Computed values

GW (G0W0@PBE) predicts that zinc-blende GaN has a calculated E_g^dir of 2.924 eV. When it is measured, the band gap is 3.3 eV (zincblende, 0 K, direct).

HSE06@PBE gives Zn2Ge2AsP3 in #5 a calculated E_g^dir of 1.928 eV.

PBE+D3(BJ) gives Br2Cl3F3 in #8 a calculated E_g^dir of 1.524 eV.

GW (G0W0@PBE) gives SnO2 in #186 (under biaxial strain of +3% in the (0001) plane) a calculated E_g^dir of 1.742 eV. When unstrained SnO2 (tetragonal, P42/mnm) is measured, the band gap is 3.6 eV.

HSE06+D4+SOC gives Cd2SeTe in #160 a calculated E_g^dir of 0.741 eV.

GW (G0W0@PBE) gives zinc-blende GaAs (under biaxial strain of -1.6% in the (001) plane) a calculated E_g^dir of 0.699 eV. When unstrained GaAs (zincblende, F-43m) is measured, the band gap is 1.43 eV.

DFT (PBE) gives TiGeO4 in #216 (constrained to the SiGeO4 lattice) a calculated E_g^dir of 5.394 eV.

HSE06 hybrid DFT predicts that a sheet of Sn3Se5S (-1% biaxial strain in its plane) (remark: doubtful: the step to a band edge, which was taken from another method's bands, may not hold here) has a calculated E_g^dir of 1.924 eV.